Computed values

With DFT (r2SCAN), we obtain for wolframite-type InVO4 (P2/c) (+0.75% biaxial strain in the (100) plane) a longest distance from In to its first shell of neighbours of 2.302 Å and a strain normal to the (100) plane of -0.711 %. Calculations on ordered In0.8Ga0.2As0.2Sb0.8 (Imm2, #44) (at 4.5 GPa) with DFT (r2SCAN) yield a longest distance from In to its first shell of neighbours of 2.749 Å and a change in volume of -7.595 %. Calculations on KInS (P21/m, #11) (+2% biaxial strain in the (001) plane) with DFT (r2SCAN) yield a longest distance from In to its first shell of neighbours of 2.908 Å and a strain normal to the (001) plane of -1.269 %. With DFT (r2SCAN), we obtain for InGa2BSb4 (Pm, #6) (+3% biaxial strain in the (001) plane) a longest distance from In to its first shell of neighbours of 2.809 Å and a strain normal to the (001) plane of -1.431 %. Calculations on YScIn2N4 (C2/m, #12) (+1.2% biaxial strain in the (001) plane) with DFT (r2SCAN) yield a longest distance from In to its first shell of neighbours of 2.424 Å and a strain normal to the (001) plane of -0.975 %. With DFT (r2SCAN), we obtain for RbK2InCl4 (P2/m, #10) (-0.75% biaxial strain in the (001) plane) a longest distance from In to its first shell of neighbours of 3.231 Å and a strain normal to the (001) plane of 0.872 %. With DFT (r2SCAN), we obtain for Pd4AuIn (C2/m, #12) (at 12 GPa) a longest distance from In to its first shell of neighbours of 2.815 Å and a change in volume of -6.035 %. Calculations on orthorhombic perovskite yttrium indium oxide (at 6 GPa) with DFT (r2SCAN) yield a longest distance from In to its first shell of neighbours of 2.171 Å and a change in volume of -3.416 %. Calculations on SrIn2O4 (Pnma) with DFT (r2SCAN) yield a longest distance from In to its first shell of neighbours of 2.245 Å. Calculations on ordered YSc0.5In0.5N2 (Cmmm, #65) with DFT (r2SCAN) yield a longest distance from In to its first shell of neighbours of 2.487 Å. Calculations on ordered In0.75Ga0.25As0.25P0.25Sb0.5 (Cm, #8) (-0.5% biaxial strain in the (001) plane) with DFT (r2SCAN) yield a longest distance from In to its first shell of neighbours of 2.834 Å and a strain normal to the (001) plane of 0.417 %. Calculations on ordered Al0.4In0.2Ga0.4As (Cm, #8) (-1.2% biaxial strain in the (010) plane) with hybrid DFT (HSE06) yield a longest distance from In to its first shell of neighbours of 2.610 Å and a strain normal to the (010) plane of 0.727 %. With hybrid DFT (HSE06), we obtain for ordered In0.2Al0.8As0.4Sb0.6 (Cm, #8) (-2% uniaxial strain along [010]) a longest distance from In to its first shell of neighbours of 2.790 Å and a mean transverse strain of 0.499 %. Calculations on Ba2In2O5 (barium indate) (Ima2, #46) (+2% biaxial strain in the (001) plane) with DFT (r2SCAN) yield a longest distance from In to its first shell of neighbours of 2.378 Å and a strain normal to the (001) plane of -1.614 %. Calculations on Pd9AlIn2 (Immm) (+2.4% biaxial strain in the (001) plane) with DFT (r2SCAN) yield a longest distance from In to its first shell of neighbours of 2.900 Å and a strain normal to the (001) plane of -3.271 %. With DFT (r2SCAN), we obtain for ordered Y2In1.5Ga0.5Se (Pm, #6) (+0.8% uniaxial strain along [010]) a longest distance from In to its first shell of neighbours of 2.729 Å and a mean transverse strain of -0.268 %. With hybrid DFT (HSE06), we obtain for ordered InGaS2.5Se0.5 (C2, #5) (-3% uniaxial strain along [100]) a longest distance from In to its first shell of neighbours of 2.834 Å and a mean transverse strain of 1.106 %. With hybrid DFT (HSE06), we obtain for ordered In0.6Ga0.4P0.6As0.4 (Imm2, #44) (-1% biaxial strain in the (001) plane) a longest distance from In to its first shell of neighbours of 2.604 Å and a strain normal to the (001) plane of 0.961 %. Calculations on ordered In0.75Ga0.25P0.5Sb0.5 (Cm, #8) (at 3 GPa) with DFT (r2SCAN) yield a longest distance from In to its first shell of neighbours of 2.769 Å and a change in volume of -4.722 %. Calculations on InGaAs2 (Cm) (+1.5% biaxial strain in the (001) plane) with DFT (r2SCAN) yield a longest distance from In to its first shell of neighbours of 2.652 Å and a strain normal to the (001) plane of -1.157 %. With DFT (r2SCAN), we obtain for In3Se2S2 (C2/m, #12) (-3% biaxial strain in the (001) plane) a longest distance from In to its first shell of neighbours of 2.833 Å and a strain normal to the (001) plane of 2.276 %. Calculations on Rb2KInBr4 (P2/m, #10) (+1% uniaxial strain along [001]) with DFT (r2SCAN) yield a longest distance from In to its first shell of neighbours of 3.354 Å and a mean transverse strain of -0.372 %. With hybrid DFT (HSE06), we obtain for ordered In0.25Ga0.75P (Pm, #6) (at 6 GPa) a longest distance from In to its first shell of neighbours of 2.483 Å and a change in volume of -6.217 %. Calculations on Hf3TiIn (Imm2, #44) (+2% uniaxial strain along [100]) with DFT (r2SCAN) yield a longest distance from In to its first shell of neighbours of 3.322 Å and a mean transverse strain of -0.843 %. With hybrid DFT (HSE06), we obtain for InAl3AsSb3 (Cm) (+3% biaxial strain in the (001) plane) a longest distance from In to its first shell of neighbours of 2.851 Å and a strain normal to the (001) plane of -2.311 %. Calculations on ordered InTe0.5Se0.5 (Cm, #8) (+1% uniaxial strain along [010]) with HSE06+D3 yield a longest distance from In to its first shell of neighbours of 2.863 Å and a mean transverse strain of -0.691 %. Calculations on In4As2NP (Cm, #8) (at 2 GPa) with DFT (r2SCAN) yield a longest distance from In to its first shell of neighbours of 2.548 Å and a change in volume of -2.694 %.